Simulation summary

Q: What does DFT (r2SCAN) give for V4SnSe8 (C2/m)?
A: The average atomic basin volume of tin from Bader analysis is 21.7 Å³, the average atomic basin volume of vanadium from Bader analysis is 10.3 Å³ and the average atomic basin volume of selenium from Bader analysis is 29.2 Å³.

Q: What does DFT (r2SCAN) give for CePN3 (Cmcm)?
A: The average atomic basin volume of cerium from Bader analysis is 16.2 Å³, the average atomic basin volume of phosphorus from Bader analysis is 3.6 Å³ and the average atomic basin volume of nitrogen from Bader analysis is 15.4 Å³.